Simulation summary

monoclinic WMo10 (C2/m), (100) facet, d_slab = 14.3 Å by MACE-MPA-0 (machine-learned potential) -> surface energy 2.99 J/m2
rhombohedral In4GaAsSb4 (R3m) by DFT-PBEsol -> lowest optical phonon at the zone centre (negative if imaginary) 25.68 cm⁻¹
orthorhombic Pb3CdTe4 (Cmmm) by DFT-r2SCAN -> theoretical gap between filled and empty levels 0.022 eV
Mo2Se3Te (Pm), neutral Mo vacancy (next to 2 Mo, 5 Se and 1 Te), 24-atom cell by r2SCAN+D3(BJ) -> mean outward shift of the defect site's first shell of neighbours -0.129 Å, largest shift of a host atom 1.086 Å